DFT results

formula  system  functional  remark  interatomic potential energy U(r) at r = 1.4 Å [eV]  interatomic potential energy U(r) at r = 1.5 Å [eV]  interatomic potential energy U(r) at r = 1.6 Å [eV]  interatomic potential energy U(r) at r = 1.8 Å [eV]  interatomic potential energy U(r) at r = 2 Å [eV]
pair of neutral Be and Fe atoms in vacuum  ΔE = E_pair − ΣE_atom, lowest electronic state identified  scalar-relativistic Hartree-Fock  not checked against measurements  5.974  4.548  3.567  2.191  1.171